Simulation summary

We ran TM on tetragonal Ru3Ti5 [P4/mmm] (+1.6% biaxial strain in the (100) plane) and found that its N(E) within ~0.2 eV of EF is 0.761 states/eV per atom.

We ran AM05 on V2W2Mo3 [C2/m] and found that its N(E) within ~0.2 eV of EF is 0.507 states/eV per atom.

When monoclinic InCuCoSb [P2/m] is calculated with DFT-LDA, the N(E) within ~0.2 eV of EF is 0.559 states/eV per atom.

We ran DFT (PBEsol) on tetragonal CuAuSb2O2Se2 [P-4m2] and found that its N(E) within ~0.2 eV of EF is 0.059 states/eV per atom.

When tetragonal In4HgPd [P4/mmm] (on the lattice of PdZnIn4) is calculated with LDA+SOC, the N(E) within ~0.2 eV of EF is 0.328 states/eV per atom.

When A15 PtNb3 [Pm-3n] (-1% biaxial strain in the (110) plane) is calculated with HSE12s, the N(E) within ~0.2 eV of EF is 1.015 states/eV per atom, the strain energy is 3.982 meV/atom and the ⟨σ∥⟩ (tension positive) is -3.720 GPa.

When cubic CdZnAgPd [F-43m] is calculated with optB88-vdW, the N(E) within ~0.2 eV of EF is 0.324 states/eV per atom and the average electron speed at the Fermi level is 11.67 10⁵ m/s.

We ran hybrid DFT (HSE06) on ZrRhGa [P-6m2] and found that its N(E) within ~0.2 eV of EF is 0.449 states/eV per atom, its average electron speed at the Fermi level is 5.382 10⁵ m/s and its relative energy vs. the P-62m polymorph is 121.2 meV/atom.

When hexagonal MnHfC [P-62m] (-2.4% biaxial strain in the (0001) plane, other dimensions held) is calculated with revTPSS, the N(E) within ~0.2 eV of EF is 0.528 states/eV per atom.

When monoclinic TiSn2Te2Se4 [C2/m] (-3% biaxial strain in the (001) plane, other dimensions held) is calculated with rev-vdW-DF2 (remark: doubtful: it relaxed to a cell whose proportions differ from the given one's by over 8%), the N(E) within ~0.2 eV of EF is 0.605 states/eV per atom, the strain energy is 17.40 meV/atom and the ⟨σ∥⟩ (tension positive) is -3.677 GPa.

We ran r²SCAN+rVV10 on orthorhombic SbAl4PAs4 [Imm2] (at 6 GPa) and found that its N(E) within ~0.2 eV of EF is 0.277 states/eV per atom.

We ran DFT-LDA on monoclinic Au2PdF5 [C2/m] (-1% uniaxial strain along [100]) (remark: doubtful) and found that its N(E) within ~0.2 eV of EF is 0.312 states/eV per atom.

When orthorhombic RhTaTi2 [Ama2] is calculated with DFT (r2SCAN), the N(E) within ~0.2 eV of EF is 1.022 states/eV per atom.

When CuSb [P21/m] is calculated with DFT (PBEsol), the N(E) within ~0.2 eV of EF is 0.405 states/eV per atom and the average electron speed at the Fermi level is 9.680 10⁵ m/s.

We ran DFT-LDA on rhombohedral Al4Cu2Ag [R-3m] (at 6 GPa) and found that its N(E) within ~0.2 eV of EF is 0.273 states/eV per atom.

When rhombohedral Pd2Se3 [R-3m] (on the lattice of Pd2Te3) is calculated with rVV10, the N(E) within ~0.2 eV of EF is 0.725 states/eV per atom, the elastic modulus C11 is 23.82 GPa, the elastic modulus C12 is -2.52 GPa, the elastic modulus C13 is -20.72 GPa, the elastic modulus C33 is -19.64 GPa and the elastic modulus C44 is 0.58 GPa.